Computed values

the barium silver hafnium selenide Ba₂Ag₂HfSe₅ (space group C2/m) was studied in r2SCAN+rVV10, where its VB1–VB2 splitting equals 0.26 eV.
Within r²SCAN, AsOScSr (space group Pmc2₁) is found to have a VB1–VB2 splitting of 0.16 eV.
BaSrCdAsP (space group Cmc21) was studied in r2SCAN+rVV10, where its VB1–VB2 splitting equals 0.03 eV.
Within r²SCAN, LiO₁₂SbTe₃ (space group P2) is found to have a VB1–VB2 splitting of 0.13 eV.
CLiO₇PSn (space group P2₁/m) was studied in r²SCAN, where its VB1–VB2 splitting equals 0.00 eV.
Within r2SCAN+rVV10, C₆H₉O₉P₃ (space group P1̄) is found to have a VB1–VB2 splitting of 0.01 eV.
Within r2SCAN+rVV10, YAgTeS (space group P21) is found to have a VB1–VB2 splitting of 0.48 eV.
Within r2SCAN+rVV10, C₁₃H₁₂Br₂N₂Zn (space group P1̄) is found to have a VB1–VB2 splitting of 0.34 eV.
Pb4Zr3TiO12 (space group I4mm) was studied in r²SCAN, where its VB1–VB2 splitting equals 0.00 eV.
Within r2SCAN+rVV10, Cd2TeS (space group R3m) is found to have a VB1–VB2 splitting of 0.00 eV.
Within r2SCAN+rVV10, C₄H₄N₄O₂ (space group Pccn) is found to have a VB1–VB2 splitting of 0.00 eV.
AcZn2VN4 (space group I-42m) was studied in r²SCAN, where its VB1–VB2 splitting equals 0.67 eV.
Within r²SCAN, Na₂O₆SnTe (space group P3̄1c) is found to have a VB1–VB2 splitting of 0.00 eV.
FNaO₄SZn (space group C2/c) was studied in r²SCAN, where its VB1–VB2 splitting equals 0.00 eV.
the barium strontium titanium oxide BaSr₇Ti₈O₂₄ (space group Pm3̄m) was studied in r²SCAN, where its VB1–VB2 splitting equals 0.00 eV.
K2Be2Si6O15 (space group Cmc21) was studied in r²SCAN, where its VB1–VB2 splitting equals 0.00 eV.
C₁₄H₁₁Br₂Cu₂N₅ (space group P1̄) was studied in r2SCAN+rVV10, where its VB1–VB2 splitting equals 0.00 eV.
Within r2SCAN+rVV10, C19H15NO4 (space group P-1) is found to have a VB1–VB2 splitting of 0.01 eV.
scandium(III) selenide (Sc₂Se₃) (space group R3̄m) was studied in r2SCAN+rVV10, where its VB1–VB2 splitting equals 0.06 eV.
NbO₆SbTi (space group P1̄) was studied in r²SCAN, where its VB1–VB2 splitting equals 0.36 eV.
NaGaTeS (space group I212121) was studied in r2SCAN+rVV10, where its VB1–VB2 splitting equals 0.30 eV.
Within r2SCAN+rVV10, the rubidium lithium tin arsenide RbLiSnAs₂ (space group C2/m) is found to have a VB1–VB2 splitting of 0.31 eV.
Cs2(OH)F (space group P21/m) was studied in r²SCAN, where its VB1–VB2 splitting equals 0.00 eV.
C20H15ClN2O (space group P-1) was studied in r2SCAN+rVV10, where its VB1–VB2 splitting equals 0.20 eV.